compound & case & theory & remark & result \\
\hline
monoclinic HfO2(-111) hydroxylated to 2.3 bridged and 2.3 terminal OH groups/nm² & C atom (in C12H27HfO3; bonded to O and 3 C; one of 3 alike) of the adsorbed product of the step O-H* + Hf(OtBu)4 → O-Hf(OtBu)3* + tBuOH, coverage = 0.76/nm2 & r²SCAN ΔSCF on r²SCAN+rVV10 geometries & not checked against measurements; the product may have lower forms & core-level C 1s binding-energy shift (relative to C bonded to O and 3 C in gaseous Hf(OtBu)4) 0.06 eV; initial-state part of the C 1s shift (relative to C bonded to O and 3 C in gaseous Hf(OtBu)4) 1.08 eV; final-state (screening) part of the C 1s shift (relative to C bonded to O and 3 C in gaseous Hf(OtBu)4) -1.02 eV \\
low-cristobalite SiO2 (101) facet terminated by single silanols at 4.9/nm² & C atom (in C12H15HfO; bonded to 3 H and C; one of 2 alike) of the adsorbed product of the step O-Hf(MeCp)2(OMe)* + H2O + H2O → O-Hf(MeCp)2(OH)* + MeOH + H2O (earlier: Hf(MeCp)2Me(OMe) binds at O-H and loses Me as CH4), coverage = 0.61/nm2 & PBEsol ΔSCF on r²SCAN+rVV10 geometries & not checked against measurements; the product may have lower forms & core-level C 1s binding-energy shift (relative to C bonded to 3 H and C in gaseous Hf(MeCp)2Me(OMe)) 0.20 eV \\
dimerized Si(100) (2×1) with a monolayer of F, one on each dimer atom & C atom (bonded to H, N and C; one of 2 alike) of intact adsorbed pyridine, coverage = 0.85/nm2 & HSE06 ΔSCF on r²SCAN+rVV10 geometries & not checked against measurements; at best metastable, as a reacted form is lower; less sure, as electrons probably drifted into a level that the hole pulls down & core-level C 1s binding-energy shift (relative to C bonded to H, N and C in gaseous pyridine) 0.95 eV \\
clean (100)-oriented TiN surface & C atom (in C4F5; bonded to C and 2 F; one of 2 alike) of reacted hexafluorobutadiene (split into C4F5 (on Ti) and F (on Ti)), coverage = 0.86/nm2 & r²SCAN ΔSCF on r²SCAN+rVV10 geometries & not checked against measurements; other products may be lower & C 1s core-level shift (CLS) referenced to C with 2 F and one C as neighbors in the free C4F6 molecule, with the surface's pre-adsorption work function added -5.01 eV; C 1s core-level shift in the initial-state approximation (referenced to C bonded to 2 F and C in gas-phase C4F6, with the pre-adsorption work function added) -2.11 eV; C 1s binding-energy shift due to final-state screening (relative to C with bonds to 2 F and C in C4F6 vapour, after adding the adsorbate-free surface's work function) -2.90 eV \\